Simulation summary

TiAlC2 in P3m1, on the lattice of WAlC2
functional: GGA-PBEsol
remark: doubtful: two programs disagree under PBEsol
density of electronic states g(E) within roughly 0.2 eV on either side of the Fermi level: 0.898 states/eV per atom
maximum atom-resolved spin moment: 0.321 μB
intraband plasma frequency ω_p (isotropic average): 2.727 eV
intraband plasma frequency ω_p (E ∥ ab): 2.661 eV
bare c-axis plasma frequency ω_p,c: 2.855 eV
directionally averaged resistivity–mean free path product: 13.72 10⁻¹⁶ Ω m²

V₆Mo in R-3
functional: BEEF-vdW
density of electronic states g(E) within roughly 0.2 eV on either side of the Fermi level: 1.528 states/eV per atom

L12 FePt₃, (001) biaxial strain, ε = +0.8%
functional: HSE
remark: not the ground state
density of electronic states g(E) within roughly 0.2 eV on either side of the Fermi level: 0.338 states/eV per atom
spin polarization near the Fermi level: -22.09 %
maximum atom-resolved spin moment: 3.859 μB
elastic strain energy: 1.966 meV per atom
average of the two in-plane principal stresses (tension taken as positive): 2.522 GPa
experiment: unstrained FePt3 (Cu3Au type, Pm-3m): ordered moment = 3.3 μB (for Fe, 0 K, saturation moment)

LiYPdSn in F-43m
functional: SevenNet-0 (machine-learned potential)
remark: without LO-TO splitting
highest-frequency Γ mode without LO–TO splitting: 312 cm⁻¹

HfRhPtZn in I-4m2
functional: SOGGA11
volume: 16.0 A^3/atom

Ga₂Al₂N₃P in Cmm2
functional: LDA
formation energy: -0.79 eV per atom

Sn₃SiS₄Te₄ in P1
functional: r2SCAN+rVV10
formation energy: -0.32 eV per atom

Co2NiSn4 in R-3m
functional: GGA-PBEsol
volume: 17.7 A^3/atom

HgCd₄SeTe₄ in R3m, +1.5% (0001) biaxial strain, out-of-plane dimension fixed
functional: GGA-PBEsol
elastic strain energy: 4.445 meV per atom
average of the two in-plane principal stresses (tension taken as positive): 1.393 GPa

InVSe₂ in P-6m2
functional: LDA
remark: doubtful: it includes the strain energy of another functional's geometry
formation energy: -0.61 eV per atom

MgSnP₂O₈ in C2/m
functional: r2SCAN+D3(BJ)
calculated electronic band gap: 3.78 eV

Nb₂AlC in R-3m
functional: PET-OMAD-S (machine-learned potential)
formation energy: -0.52 eV per atom